{"formula": "orthorhombic CuAlSnSe4", "sg": "Imma", "case": "neutral selenium vacancy (V_{Se}) (next to 2 Al, 1 Cu and 1 Sn), 28-atom cell", "xc": "r²SCAN", "mean outward shift of the defect site's first shell of neighbours [Å]": 0.738, "largest shift of a host atom [Å]": 2.097}
{"formula": "monoclinic ordered Cd0.2Zn0.8S", "sg": "Cm", "case": "neutral sulfur vacancy (V_{S}) (site 2 of 5), 30-atom cell", "xc": "r²SCAN", "mean outward shift of the defect site's first shell of neighbours [Å]": -0.208, "largest shift of a host atom [Å]": 0.937}
{"formula": "tetragonal PdCuAsO", "sg": "P4/nmm", "case": "neutral palladium vacancy (V_{Pd}), 32-atom cell", "xc": "r²SCAN", "mean outward shift of the defect site's first shell of neighbours [Å]": -0.329, "largest shift of a host atom [Å]": 0.711}
{"formula": "trigonal Sr2AuIn6", "sg": "P-3", "case": "neutral strontium vacancy (V_{Sr}), 27-atom cell", "xc": "r²SCAN", "mean outward shift of the defect site's first shell of neighbours [Å]": -0.031, "largest shift of a host atom [Å]": 0.281}
{"formula": "rhombohedral ordered K0.8Na0.2At", "sg": "R-3m", "case": "neutral astatine antisite on the potassium site (At_{K}) (site 2 of 2), 30-atom cell", "xc": "r²SCAN", "mean outward shift of the defect site's first shell of neighbours [Å]": 0.127, "largest shift of a host atom [Å]": 0.495}
{"formula": "orthorhombic WTi2IrO8", "sg": "Cmm2", "case": "neutral oxygen vacancy (V_{O}) (site 4 of 4), 24-atom cell", "xc": "r²SCAN", "mean outward shift of the defect site's first shell of neighbours [Å]": -0.040, "largest shift of a host atom [Å]": 0.282}
{"formula": "tetragonal Mn2CoNi5", "sg": "P4/mmm", "case": "neutral manganese vacancy (V_{Mn}) (next to 12 Ni), 32-atom cell", "xc": "r²SCAN", "mean outward shift of the defect site's first shell of neighbours [Å]": -0.048, "largest shift of a host atom [Å]": 0.050}
{"formula": "cubic BaSrSi", "sg": "F-43m", "case": "neutral barium vacancy (V_{Ba}), 24-atom cell", "xc": "r²SCAN", "mean outward shift of the defect site's first shell of neighbours [Å]": 0.118, "largest shift of a host atom [Å]": 0.378}
{"formula": "NbMo11Al4", "sg": "I-42m", "case": "neutral Nb-on-Al antisite, 32-atom cell", "xc": "r²SCAN", "mean outward shift of the defect site's first shell of neighbours [Å]": 0.029, "largest shift of a host atom [Å]": 0.039}
{"formula": "trigonal TaNbC", "sg": "P3m1", "case": "neutral tantalum vacancy (V_{Ta}), 27-atom cell", "xc": "r²SCAN", "mean outward shift of the defect site's first shell of neighbours [Å]": 0.094, "largest shift of a host atom [Å]": 0.094}
{"formula": "orthorhombic Fe2Pt3", "sg": "Fdd2", "case": "neutral platinum vacancy (V_{Pt}) (site 2 of 2), 30-atom cell", "xc": "r²SCAN", "mean outward shift of the defect site's first shell of neighbours [Å]": -0.069, "largest shift of a host atom [Å]": 0.259}
{"formula": "monoclinic ordered ZnGe0.5Si0.5N2", "sg": "Pm", "case": "neutral nitrogen antisite on the zinc site (N_{Zn}) (4-fold site), 32-atom cell", "xc": "HSE06", "mean outward shift of the defect site's first shell of neighbours [Å]": -0.064, "largest shift of a host atom [Å]": 0.333}
{"formula": "orthorhombic ordered Rb0.8K0.2F", "sg": "Immm", "case": "neutral fluorine vacancy (V_{F}) (site 2 of 3), 30-atom cell", "xc": "r²SCAN", "mean outward shift of the defect site's first shell of neighbours [Å]": 0.115, "largest shift of a host atom [Å]": 0.125}
{"formula": "tetragonal Ti2NbZn", "sg": "P4/mmm", "case": "neutral titanium vacancy (V_{Ti}), 32-atom cell", "xc": "r²SCAN", "mean outward shift of the defect site's first shell of neighbours [Å]": -0.033, "largest shift of a host atom [Å]": 0.122}
{"formula": "monoclinic ordered WVS2.5Te1.5", "sg": "Pm", "case": "neutral tungsten vacancy (Vac_{W}) (4-fold site), 24-atom cell", "xc": "r²SCAN+D3(BJ)", "mean outward shift of the defect site's first shell of neighbours [Å]": -0.146, "largest shift of a host atom [Å]": 0.453}
{"formula": "Ge8S3Te5", "sg": "Cm", "case": "neutral S-on-Ge antisite (site 3 of 5), 32-atom cell", "xc": "PBEsol", "mean outward shift of the defect site's first shell of neighbours [Å]": 0.083, "largest shift of a host atom [Å]": 0.596}
{"formula": "monoclinic PbSnSSe", "sg": "P2/m", "case": "neutral selenium antisite on the tin site (Se_{Sn}) (next to 4 S and 2 Se), 32-atom cell", "xc": "r²SCAN", "mean outward shift of the defect site's first shell of neighbours [Å]": 0.132, "largest shift of a host atom [Å]": 0.372}
{"formula": "orthorhombic KTl", "sg": "Cmce", "case": "neutral potassium vacancy (V_{K}) (next to 6 K and 4 Tl), 24-atom cell", "xc": "r²SCAN", "mean outward shift of the defect site's first shell of neighbours [Å]": -0.068, "largest shift of a host atom [Å]": 0.310}
{"formula": "monoclinic Ga6P3As2Sb", "sg": "Pm", "case": "neutral arsenic vacancy (V_{As}) (site 2 of 2), 24-atom cell", "xc": "r²SCAN", "mean outward shift of the defect site's first shell of neighbours [Å]": -0.249, "largest shift of a host atom [Å]": 0.948}
{"formula": "triclinic Ge6SSeTe4", "sg": "P1", "case": "neutral germanium vacancy (V_{Ge}) (next to 1 S and 5 Te), 24-atom cell", "xc": "r²SCAN", "mean outward shift of the defect site's first shell of neighbours [Å]": 0.002, "largest shift of a host atom [Å]": 0.615}
{"formula": "rhombohedral ordered Hg0.5Zn0.5S0.5Se0.5", "sg": "R3m", "case": "neutral sulfur vacancy (V_{S}), 28-atom cell", "xc": "r²SCAN", "mean outward shift of the defect site's first shell of neighbours [Å]": -0.032, "largest shift of a host atom [Å]": 1.871}
{"formula": "tetragonal TiAg3Zn12", "sg": "P4/mmm", "case": "neutral zinc vacancy (V_{Zn}) (site 1 of 5), 32-atom cell", "xc": "r²SCAN", "mean outward shift of the defect site's first shell of neighbours [Å]": -0.051, "largest shift of a host atom [Å]": 0.079}
{"formula": "triclinic ordered Ga0.8Al0.2P0.4As0.6", "sg": "P1", "case": "neutral phosphorus vacancy (V_{P}) (next to 4 Ga), 30-atom cell", "xc": "r²SCAN", "mean outward shift of the defect site's first shell of neighbours [Å]": -0.185, "largest shift of a host atom [Å]": 0.755}
{"formula": "LiSr3Ru2O9", "sg": "P-3", "case": "neutral Sr vacancy (site 1 of 2), 45-atom cell", "xc": "r²SCAN", "mean outward shift of the defect site's first shell of neighbours [Å]": 0.036, "largest shift of a host atom [Å]": 0.098}
{"formula": "orthorhombic V12CuGe3", "sg": "Pmmm", "case": "neutral vanadium vacancy (Vac_{V}) (site 5 of 5), 32-atom cell", "xc": "r²SCAN", "mean outward shift of the defect site's first shell of neighbours [Å]": 0.001, "largest shift of a host atom [Å]": 0.185}
{"formula": "orthorhombic ordered PbS0.5Se0.5", "sg": "Pmmm", "case": "neutral selenium antisite on the lead site (Se_{Pb}) (next to 6 Se), 24-atom cell", "xc": "r²SCAN", "mean outward shift of the defect site's first shell of neighbours [Å]": -0.120, "largest shift of a host atom [Å]": 0.398}
{"formula": "Mg3Sc2SiO8", "sg": "Cm", "case": "neutral Mg vacancy (site 2 of 3), 28-atom cell", "xc": "HSE06", "mean outward shift of the defect site's first shell of neighbours [Å]": 0.109, "largest shift of a host atom [Å]": 0.191}
{"formula": "orthorhombic Ir3Co", "sg": "Pmmm", "case": "neutral iridium vacancy (V_{Ir}) (next to 2 Co and 10 Ir), 32-atom cell", "xc": "r²SCAN", "mean outward shift of the defect site's first shell of neighbours [Å]": -0.031, "largest shift of a host atom [Å]": 0.059}
{"formula": "Y6ZnTe3S2", "sg": "C2/m", "case": "neutral Te-on-Y antisite (site 2 of 2), 36-atom cell", "xc": "r²SCAN", "mean outward shift of the defect site's first shell of neighbours [Å]": 0.215, "largest shift of a host atom [Å]": 0.584}
{"formula": "orthorhombic TaNb7N5", "sg": "Amm2", "case": "neutral niobium vacancy (V_{Nb}) (site 4 of 4), 26-atom cell", "xc": "r²SCAN", "mean outward shift of the defect site's first shell of neighbours [Å]": -0.024, "largest shift of a host atom [Å]": 0.110}
{"formula": "Na3WO3F3", "sg": "R3", "case": "neutral Na vacancy (site 2 of 3), 30-atom cell", "xc": "r²SCAN", "mean outward shift of the defect site's first shell of neighbours [Å]": 0.127, "largest shift of a host atom [Å]": 0.200}
{"formula": "hexagonal Hf5Pt3", "sg": "P63/mcm", "case": "neutral hafnium vacancy (V_{Hf}) (5-fold site), 32-atom cell", "xc": "r²SCAN", "mean outward shift of the defect site's first shell of neighbours [Å]": 0.110, "largest shift of a host atom [Å]": 0.168}